{"compound": "W_Al at the Σ5 (310)[001] STGB of CsCl-type NiAl", "system": "one solute atom per 0.78 nm²", "method": "RPBE", "remark": "not checked against measurements", "solute binding energy at the most stable site relative to a substitutional site in bulk NiAl, negative if bound [eV]": -0.30}